Simulation summary

Compound & Symmetry & Case & Functional & Remark & Result \\
\hline
Ga1 Li2 P1 Te1 & P4/mmm, tetragonal & - & DFT-PBE & - & N(E) within ~0.2 eV of EF 0.251 states/eV per atom \\
Hf1 O8 Si2 Sn1 & I-4m2, tetragonal & neutral oxygen vacancy (V_O) (2-fold site), 36-atom cell & HSE06@PBE & doubtful & calculated largest gap near EF 2.196 eV \\
Ge2 Ni1 Pd1 & Pmn21, orthorhombic & (100)-oriented surface, 3.6 Å film & PBE+rVV10L & doubtful: it includes the strain energy of another functional's geometry & surface formation energy 1.27 J m-2 \\
Si1 Ti1 & - & (010) film, about 8 Å thick & DFT-r2SCAN & - & N(E) within ~0.2 eV of EF 0.729 states/eV per atom \\
NiS & - & (001) film, about 14 Å thick, with O for the outermost S & DFT-PBEsol & - & vacuum work function 5.50 eV \\
face-centered cubic Ru & - & (110)-oriented surface, 5.3 Å film & DFT-PBE & doubtful: it includes the strain energy of another functional's geometry & surface formation energy 2.82 J m-2 \\
Fe1 P1 Te3 & C2/m, monoclinic & - & rVV10 & - & atomic volume 25.6 Å³ per atom \\
Ag1 As2 La1 Zn1 & P3m1, trigonal & (11-20)-oriented surface, 8.6 Å film & DFT-PBEsol & - & calculated bandgap energy 0.72 eV \\
MnTiO3 & R3c & neutral Mn-on-Ti antisite, 40-atom cell & DFT-PBE & - & average displacement of first-nearest-neighbor atoms away from the defect site -0.037 Å; displacement d_max of the most displaced host atom 0.056 Å \\
C2 Si1 W1 & P3m1, trigonal & - & DFT (LDA) & - & N(E) within ~0.4 eV of EF 0.346 states/eV per atom \\
Al4 Ni3 & C2/m, monoclinic & (001)-oriented surface, 13.6 Å film & vdW-DF-cx & doubtful: it includes the strain energy of another functional's geometry & surface formation energy 1.83 J m-2 \\
As1 Br1 Cr1 & R3m, rhombohedral & - & PW91 & - & highest spin magnetic moment among all atomic sites 2.537 μB \\